Calculations on Sb substituting for Te (next to 5 Ba and 1 Ca) in Ba3CaTe4 (Cmmm) (1 in 16) with PET-OMat-S (machine-learned potential) yield an energy of substitution of 2.16 eV.
With SevenNet-l3i5 (machine-learned potential), we obtain for a Sn dopant on a Pb site (SnPb) in Pb$_{2}$Ti$_{6}$O (P$\bar{3}$m1) (1 of 6 replaced) an energy of substitution of -1.03 eV.